DFT results

orthorhombic Zr$_3$Co$_4$Ge$_4$ (Immm) / GGA-PBEsol / volume 14.5 Å³ per atom
Ga3Al3N4P2 (P-4m2), neutral Al-on-P antisite, 48-atom cell / HSE (remark: doubtful) / net spin moment of the cell 0.000 μB
NaAg3ZrS4 (P-43m) / r2SCAN+rVV10 / electron effective mass 0.34 electron masses
rhombohedral Mg$_4$Pt$_2$Ag (R$\bar{3}$m), neutral Ag vacancy (V$_\text{Ag}$), supercell of 28 atoms / HSE / density of states within about 0.4 eV of the Fermi level 0.286 states/eV per atom